{"compound": "hexagonal Np₂Co₃Si", "space_group": "P6₃/mmc", "method": "r2SCAN", "total magnetic moment per atom [μB/atom]": 0.00}
{"compound": "Lu2Mo3O12", "space_group": "C2/c", "method": "r2SCAN", "cell volume per atom [Å3/atom]": 12.9}